First-principles data

DFT (PBE) predicts that Sc3CoC4 (Immm) (+2% biaxial strain in the (001) plane, other dimensions held) has a strain energy of 11.63 meV/atom and an average in-plane stress (tensile positive) of 8.224 GPa.
DFT-LDA gives ScIn3O6 (R3) (-1% uniaxial strain along [11-20]) a strain energy of 0.800 meV/atom and a σ (uniaxial, tension positive) of -1.933 GPa.
SevenNet-0+D3(BJ) (machine-learned potential) gives Ga₄Se₃S (P3m1, #156) (+2% (0001) biaxial strain, out-of-plane dimension fixed) a strain energy of 5.768 meV/atom and an average in-plane stress (tensile positive) of 1.890 GPa.
SevenNet-0 (machine-learned potential) gives SrBiO2I (Cmcm) (+1% biaxial strain in the (010) plane) a strain energy of 1.425 meV/atom and an average in-plane stress (tensile positive) of 0.932 GPa.
PET-MAD-S 1.6 (machine-learned potential) gives CdCuZnTe3 (Imm2) (+0.5% uniaxial strain along [010]) a strain energy of 0.091 meV/atom and a σ (uniaxial, tension positive) of 0.200 GPa.
DFT (PBEsol) predicts that Fe4Ni (C2/m) (+3% biaxial strain in the (100) plane) (remark: doubtful: it includes the strain energy of another functional's geometry) has a strain energy of 21.99 meV/atom.
GFN1-xTB (tight binding) gives In₆P₃As₂Sb (P3m1, #156) (-1.5% (0001) biaxial strain, out-of-plane dimension fixed) a strain energy of 5.369 meV/atom and an average in-plane stress (tensile positive) of -2.119 GPa.
GFN1-xTB (tight binding) predicts that zinc blende boron arsenide (-0.8% isotropic strain within the (001) plane) has a strain energy of 1.738 meV/atom and an average in-plane stress (tensile positive) of -2.689 GPa.